First-principles data

At the DD-r²SCANH with spin-orbit coupling level, SrZnPF (No. 129) shows a bandgap difference (lowest direct − fundamental, DD-r2SCANH) of 0.00 eV.
At the DD-r²SCANH with spin-orbit coupling level, HgIBr (mercury(II) bromide iodide) (No. 59) shows a bandgap difference (lowest direct − fundamental, DD-r2SCANH) of 0.00 eV.